Q: What does B3LYP-D4/C-PCM with no outer waters give for the [Ga(C₆H₄O₂)₂(H₂O)]⁻ anion in water (trigonal bipyramidal, singlet, ligand bound by 4 phenolic O; ligand, in any protonation state: catecholate)?
A: The maximum harmonic vibrational wavenumber is 3803 cm-1.

Task: estimate the transition-state theory on rev-vdW-DF2//r2SCAN+rVV10 result for the reaction HfCl4 → HfCl3* + Cl* (opening one of the surface's Si-O bonds) on amorphous SiO₂ slab terminated by 4.1 F per nm² (1.45 nm² cell, gas at 10 Pa) (remark: this method missed its lab check on sticking probabilities; one patch of a glass that a learned potential made; the product can fall back, so it assumes a further step that takes 1 s; the slab has a lower form; with estimated vibrations).
Answer: log10 of the net rate per site in s⁻¹ at 150 °C, ignoring competing reactions -9.6, log10 of the net rate per site in s⁻¹ at 250 °C, ignoring competing reactions -9.6, log10 of the net rate per site in s⁻¹ at 350 °C, ignoring competing reactions -10.2 and log10 of the net rate per site in s⁻¹ at 450 °C, ignoring competing reactions -10.6

Task: estimate the PBE0-D3(BJ) result for the gas-phase reaction Zn(OtBu)2 + H2O → Zn(OH)(OtBu) + tBuOH.
Answer: imaginary frequency of the transition state (absolute value) 908 cm-1, dTS(O-H), breaking bond 1.207 angstrom, dTS(Zn-O), breaking bond 1.951 angstrom, forming O-H bond length in the transition state 1.219 angstrom and forming Zn-O bond length in the transition state 1.983 angstrom

Q: What does DFT (PBEsol) give for perovskite-type KNbO₃ ((001) film at +3% biaxial strain, space group Amm2, pseudocubic axes a ≤ b, single domain at 0 K and fixed strain) (remark: the same calculation in r2SCAN+rVV10 missed its lab check; the cell is polar, so this may be a frozen ferroelectric's response)?
A: The lowest principal static k-value is 13.5, the median eigenvalue of the static permittivity tensor εs is 20.4 and the largest principal component of the total (electronic + ionic) static dielectric tensor is 59.3.

Q: What does r2SCAN+rVV10 give for one NO molecule in a-C:H with a hydrogen content of 36 at.% (simulation cell C₉₆H₅₄) (at one cell's lowest site, centred 2.64 Å from the nearest atom of the undisturbed glass, closest contact N to H 2.37 Å, at rest) (remark: the glass is a bond-switching model; the search can miss sites where the gas takes an electron or reacts)?
A: The harmonic wavenumber ν̃ of the highest-frequency guest mode in a rigid glass matrix is 1880 cm-1, the 2nd highest harmonic normal-mode frequency of the gas species with the glass network fixed is 150 cm-1, the 3rd highest harmonic eigenfrequency of the guest with the glass immobilised is 70 cm-1, the 4th highest harmonic vibrational wavenumber of the guest in the rigid glass is 60 cm-1, the 5th highest harmonic vibrational wavenumber of the guest in the rigid glass is 50 cm-1 and the 6th highest harmonic vibrational wavenumber of the guest in the rigid glass is 40 cm-1.

Task: estimate the ωB97M(2)//PBE0-D3(BJ) result for the gas-phase reaction CH3NHCH2CH2N(CH3)CH3 → CH3NHCH2CH2NCH3 + CH3 (remark: not checked against measurements).
Answer: reaction enthalpy at 298 K 321.4 kJ/mol

Q: What does transition-state theory on ωB97M-V//r2SCAN+rVV10 give for tricarbonyl(cycloheptatriene)molybdenum adsorbed on a full inhibitor layer of acetic acid (bound by AcOH + OH* → C2H3O2* + H2O; 5.4 per nm²), less one molecule per cell, on amorphous Al₂O₃ with 7.2 OH/nm² (1.11 nm² cell, gas at 10 Pa) (remark: not checked against measurements; one patch of a glass that a learned potential made; the reference layer relaxed to a lower form; the slab has a lower form; with estimated vibrations)?
A: The log10 of the equilibrium fractional coverage by the intact molecule at 250 °C, ignoring reactions is -5.5.

Task: estimate the optB88-vdW//rev-vdW-DF2 result for the reaction NO* → N* + O* on Al-terminated Al3Ta(110) (remark: not checked against measurements).
Answer: ΔEr (each adsorbed species calculated separately) -3.33 eV

Q: What does hybrid DFT (HSE06) give for Li and V co-doped wurtzite AlN (16.7% and 16.7% of cation sites, respectively) (stress-free, one quasi-random Al32Li8V8N48 cell) (remark: only r2SCAN+rVV10 found the lowest electronic state)?
A: The ε11^S (static, ⊥ c) is 15.31 and the static dielectric constant parallel to c at constant strain, ε∥^S is 17.70.

Task: estimate the HSE06 ΔSCF on r2SCAN geometries result for an In atom (with a share of the trapped electrons; neighbours O at 2.09, 2.21, 2.28 and 2.36 Å; nearest metal Zn at 2.52 Å; 2.92 Å from the defect) at interstitial H (charge -1; as a hydroxyl; nearest metals Zn at 2.6 Å, Ga at 2.7 Å, In at 2.7 Å, Zn at 2.8 Å and Ga at 2.8 Å) in amorphous InGaZnO₄ (remark: not checked against measurements; a learned potential made the glass; metals trap two of the electrons, and in HSE06 such forms are almost never as stable as charge +1; without the cell's charged background, about 0.2 eV higher per unit of positive charge).
Answer: In 3d core-level shift (CLS) from the mean In binding energy in the pristine film -0.32 eV

Task: estimate the PBE0-D3(BJ)/SMD//B3LYP-D4 with 12 explicit outer waters result for the aqueous equilibrium [MoCl(OH)3(H2O)2] + Cl⁻ + H⁺ ⇌ [MoOCl2(H2O)3] + H2O (remark: not checked against measurements, and ωB97M-V/SMD's mean absolute error on binding constants is 1.8 log units).
Answer: decimal logarithm of the equilibrium constant K at 25 °C 0.4

Q: What does LAK give for HfVSi (P4/nmm) (r2SCAN structure)?
A: The (ρ₀λ)_a, constant mean free path is 13.3 ×10⁻¹⁶ Ω m², the ρ₀λ product along c (constant mean free path approximation) is 30.5 ×10⁻¹⁶ Ω m² and the constant-mean-free-path ρλ (harmonic mean over the three principal axes) is 16.4 ×10⁻¹⁶ Ω m².

Q: What does rev-vdW-DF2 give for nickel adatom on free-standing single-layer 1T-HfSe₂ (remark: not checked against measurements)?
A: The formation enthalpy of the neutral defect with respect to fcc Ni is 0.62 eV.

Task: estimate the CCSD(T)//ωB97X-D3(BJ) result for dissociative electron ionisation of an isolated WOF molecule giving neutral WF, O⁺ and 2 outgoing electrons (remark: not checked against measurements; a large triples correction).
Answer: thermochemical onset at 0 K 21.30 eV

Task: estimate the unimolecular rate theory on PBE0-D3(BJ) result for gaseous Rh(CH2CHCH2)3 (10 Pa in 100 Pa of N2) (remark: the same calculation in ωB97M-V missed its lab check on main-group rates; faster routes may be missing).
Answer: lg(k/s⁻¹) at 100 °C, total for one-step unimolecular decomposition -8.3, lg(k/s⁻¹) at 200 °C, total for one-step unimolecular decomposition -2.3, lg(k/s⁻¹) at 300 °C, total for one-step unimolecular decomposition 1.6, lg(k/s⁻¹) at 400 °C, total for one-step unimolecular decomposition 4.2 and T at which k_uni,tot = 0.01 s⁻¹ (one-step decomposition) 205 °C

Q: What does DFT-LDA give for wurtzite AlN doped with 33.3% Lu on the cation sites ((0001) film at +3% biaxial strain, one quasi-random Al32Lu16N48 cell) (remark: the same calculation in r2SCAN+rVV10 missed its lab check)?
A: The thickness-extensional coupling factor squared, k_t² is 31.9 %.

Q: What does r2SCAN ΔSCF give for an Au_Hf center in ordered Hf₀.₅Zr₀.₅O₂ (Pc) (polar orthorhombic phase, Hf and Zr in alternate (001) planes, charge -3, atom: O with 1 Au at 2.02 Å, 2 Zr at 2.05 to 2.50 Å, 1 Hf at 2.19 Å and 2 O at 2.44 to 2.48 Å, 2.0 Å from the defect) (remark: such values missed their lab check)?
A: The O 1s XPS chemical shift vs. the equivalent site in the defect-free crystal is -0.22 eV, the ΔEB(O 1s) relative to the perfect-crystal O site average is -0.44 eV, the initial-state component of the oxygen 1s XPS chemical shift, referenced to the same crystallographic site in the defect-free host is 0.05 eV and the core-hole screening component of the oxygen 1s XPS chemical shift vs. the same crystallographic site in the defect-free crystal is -0.27 eV.

Q: What does r2SCAN+rVV10 give for one lithium atom on free-standing monolayer 1H-WS₂ with one tungsten vacancy (where it lands) (remark: this method missed its lab check)?
A: The d⊥ from the sheet mid-plane is 2.52 angstrom.

Task: estimate the ωB97M-V//ωB97X-D3(BJ) result for the gas-phase dissociative ionization e⁻ + GaMe3(AsH3) → GaMe2(AsH3)⁺ + CH3 + 2 e⁻ (remark: not checked against measurements).
Answer: thermochemical onset at 0 K 8.51 eV

Task: estimate the r2SCAN+rVV10 result for wurtzite ZnO with Mg on 33.3% of the cation sites ((0001) film at 0% biaxial strain, one quasi-random Zn32Mg16O48 cell).
Answer: volume/cation 23.43 Å3, c/a ratio 1.593, mean internal coordinate u 0.3831 and (σxx + σyy)/2 with z along the plane normal, tensile positive 0.0 GPa

Q: What does r2SCAN+rVV10 give for a perovskite-type SrTiO₃/CaHfO₃ superlattice with (111) interfaces (1 and 1 cation planes in turn, stress-free, space group Pc) (remark: not checked against measurements)?
A: The mean bond distance around Ti is 1.964 angstrom, the shortest bond distance involving titanium is 1.948 angstrom, the Ti-site ECoN is 6, the largest deviation of Ti from its ideal lattice site is 0.01 angstrom and the largest deviation of O from its ideal lattice site is 0.50 angstrom.

Task: estimate the LAK on r2SCAN geometries result for an O atom (neighbours In at 2.12 Å (which has 5 O), In at 2.17 Å (6 O), In at 2.23 Å (5 O), In at 2.24 Å (6 O); 2.74 Å from the defect) at an O vacancy (charge +1; the missing O was bonded to 4 In; nearest metals In at 2.2 Å, In at 2.2 Å, In at 2.3 Å, In at 2.7 Å and In at 3.8 Å) in amorphous In-Ga-Zn oxide (In:Ga:Zn = 4:1:1) (remark: not checked against measurements; a learned potential made the glass; it may ionize in a larger cell; this form is never the stable one in HSE06).
Answer: A_iso(¹⁷O) -87.0 MHz, smallest-magnitude principal component of the oxygen-17 hyperfine interaction -77.0 MHz, ¹⁷O hyperfine principal value (intermediate in magnitude) -78.0 MHz and largest-magnitude ¹⁷O A-tensor principal component -107 MHz

Q: What does harmonic transition-state theory on rev-vdW-DF2 give for the reaction Pt(CH3C(O)CHC(CH2)O)* → Pt* + CH3C(O)CHC(CH2)O* on Si-terminated PtSi(011) (axes b < a < c) (remark: this method missed its lab check on barriers)?
A: The log10(kf/s⁻¹) at 200 °C is 9.8, the log10(kf/s⁻¹) at 300 °C is 10.3, the log10(kf/s⁻¹) at 400 °C is 10.6 and the 300 °C reverse rate constant per site at unit coverages, log10(k/s⁻¹) is 9.3.

Task: estimate the DFT (PBEsol) result for a 6-atom Ti cluster on W(110) (lowest form found, unreacted with the surface) (remark: the same calculation in r2SCAN+rVV10 missed its lab check).
Answer: per-atom dissociation energy of the supported cluster into isolated adatoms 0.39 eV, single-atom removal energy, referenced to an isolated adatom on the surface 0.51 eV, energy per atom above the bulk-metal reference -0.41 eV, average binding energy per atom of the supported cluster, free-atom reference (positive = bound) 6.23 eV, binding energy relative to separate adsorbed clusters of 4 and 2 atoms (positive if bound) 0.61 eV and binding energy relative to separate adsorbed clusters of 3 and 3 atoms (positive if bound) 0.72 eV